an isolated slab with 6 metal-atom layers built from bulk antipolar Pbca Hf0.5Zr0.5O2 in the (100) orientation (indexing basis (a, b, c) = (10.0, 5.2, 5.1) Å, interleaved Hf and Zr planes, ε∥ = +1.5% (biaxial), both faces bare) was studied in LDA on r2SCAN+rVV10 geometries (remark: not checked against measurements; it may have no barrier to the lower form; only metastable), where its surface energy (mean of both faces, relative to the equally strained crystal) equals 1.95 J/m², its energy relative to the bulk monoclinic (P21/c) phase without strain equals 621.1 meV per cation and its magnitude of the difference between its faces' vacuum levels equals 0.00 eV. Within one-shot HSE06 on r2SCAN+rVV10 orbitals and geometries, an isolated slab with 5 metal-atom layers built from bulk antipolar Pbca ZrO2 in the (211) orientation (Miller indices referred to a 10.1 × 5.3 × 5.1 Å cell, under +1.5% biaxial strain, clean surfaces) (remark: not checked against measurements; it may have no barrier to the lower form; only metastable) is found to have a surface energy (mean of both faces, relative to the equally strained crystal) of 1.21 J/m² and an energy relative to the bulk monoclinic (P21/c) phase without strain of 429.8 meV per cation. a freestanding anatase (I41/amd) TiO2 (101) slab with 4 cation layers (2×1, N-substituted faces, 1 × (2 N in place of 3 O) on each side per 39 Å² cell) was studied in one-shot HSE06 on r2SCAN+rVV10 orbitals and geometries (remark: not checked against measurements), where its surface energy (mean of both faces, relative to the crystal and free NH3 and H2O at 0 K) equals 2.52 J/m², its energy change from the bare film (per 3 O replaced by 2 N, taking up NH3 and giving off H2O, negative if favorable) equals 4.693 eV and its change in ionisation energy from the bare film (from the bulk band edge, mean of both faces) equals -0.96 eV. a substrate-free film with 10 layers of cations cut parallel to (010) from a theta-phase Al2O3 crystal (C2/m) (top and bottom surfaces each with 6 H2O added per 64 Å², Miller indices of the 11.8 × 2.9 × 5.6 Å cell) was studied in LDA on r2SCAN+rVV10 geometries (remark: the same calculation in r2SCAN+rVV10 missed its lab check), where its surface energy (mean of both faces, relative to the crystal and free H2O at 0 K) equals -0.80 J/m² and its energy change from the bare film (per H2O taken up, negative if favorable) equals -1.870 eV. Within LDA on rescaled PBEsol geometries, a NTi(335) slab (Fm-3m, cubic) (unreconstructed step, vicinal (111) with Ti-terminated terraces, lowest-energy edge in PBEsol at midway chemical potentials, least-coordinated atom N (3 neighbours), 1.3 extra N atoms per period compared with bulk and terraces) (remark: not checked against measurements) is found to have a surface energy (chemical potentials midway between the pure elements' limits) of 3.75 J/m². a free-standing (010) film of 6 cation layers cut from non-polar orthorhombic (Pbcn) HfO2 (indexed on a 4.9 × 5.7 × 5.2 Å cell, with 2 H2O taken up on each face per 25 Å² cell) was studied in r2SCAN on r2SCAN+rVV10 geometries (remark: the same calculation in r2SCAN+rVV10 missed its lab check; it may have no barrier to the lower form; only metastable), where its surface energy (mean of both faces, relative to the crystal and free H2O at 0 K) equals -0.14 J/m² and its energy change from the bare film (per H2O taken up, negative if favorable) equals -1.326 eV. a free-standing rutile (P42/mnm) GeO2(101) slab with 6 cation layers (2×1 slab model with a 46 Å² cross section, 5 HF added to each of its two faces) was studied in PBEsol on r2SCAN+rVV10 geometries (remark: not checked against measurements), where its surface energy (mean of both faces, relative to the crystal and free HF at 0 K) equals -0.93 J/m², its energy relative to the bulk rutile (P42/mnm) phase and free HF at 0 K equals -224.8 meV per cation and its energy change from the bare film (per HF taken up, negative if favorable) equals -1.469 eV. Within LDA on r2SCAN+rVV10 geometries, an unsupported (10-11) film of hexagonal (P-3m1) La2O3, 6 cation layers thick (planes indexed in a 3.9 × 3.9 × 6.1 Å lattice, (2×1) surface mesh, loading of 3 HF/55 Å² on each face) (remark: not checked against measurements) is found to have a surface energy (mean of both faces, relative to the crystal and free HF at 0 K) of -1.02 J/m², an energy relative to the bulk hexagonal (P-3m1) phase and free HF at 0 K of -290.5 meV per cation and an energy change from the bare film (per HF taken up, negative if favorable) of -2.661 eV.